First-principles data

Calculations on K2Zn3O4 (space group C2/c) with an optimally tuned hybrid with spin-orbit coupling yield a calculated band gap of 4.0 eV. Calculations on Zr2TcCo (space group Fm-3m) with r2SCAN meta-GGA yield a heat of formation of -0.4 eV/atom.